Calculated properties

Compound  Space group  Functional  Enthalpy of formation [eV/atom]
BaPdSn2  Cmcm  PET-OMat-S (machine-learned potential)  -0.70
TaWIr6  P-6m2  r²SCAN  -0.56
Mg3WO6  R3  r²SCAN  -2.80
TaCu4Al3  P4/mmm  r²SCAN  -0.18